Task: estimate the r2SCAN result for Si_Ga defect near the interface between amorphous SiO2 and the amorphous InGaZnO4 beneath it (6.2 Å from interface 2 in a-InGaZnO4, coordinated by 5 O) (remark: one site in one model; shallow levels aren't counted).
Answer: most stable charge state over the full EF range of the a-InGaZnO4 bandgap 1 e

Q: What does HSE06 give for Ga_Al defect near the interface between amorphous Al2O3 and the amorphous InGaZnO4 beneath it (1.3 Å from interface 2 in a-Al2O3, coordinated by 4 O) (remark: one site in one model; shallow levels aren't counted)?
A: The most stable charge state over the full EF range of the a-InGaZnO4 bandgap is 0.00 e.